First-principles data

[GGA-PBEsol] gadolinium copper tin sulfide Gd3CuSnS7 (P63), neutral V(Gd), 24-atom supercell (remark: doubtful): net spin moment of the cell = 34.39 μB, largest spin moment on one atom = 6.923 μB
[r²SCAN] Mg6AuGa, (100) film, about 7 Å thick ({110} on the underlying tetragonal axes), with Li for the outermost Mg: density of states within about 0.2 eV of the Fermi level = 0.457 states/eV per atom
[GGA-PBEsol] Nb3WMn8 (P3m1), neutral Mn-on-Nb antisite (next to 12 Mn, 3 Nb and 1 W), 36-atom cell: density of states within about 0.4 eV of the Fermi level = 1.361 states/eV per atom, spin polarisation near the Fermi level = -4.56 %, net spin moment of the cell = 0.479 μB, largest spin moment on one atom = 2.648 μB
[HSE06] Ni3B (Cmcm) (remark: doubtful: it includes the strain energy of another functional's geometry): energy of formation = -0.1 eV/atom; vs experimental value: Ni3B (orthorhombic, Pnma): formation enthalpy -88.9 kJ/mol (298 K)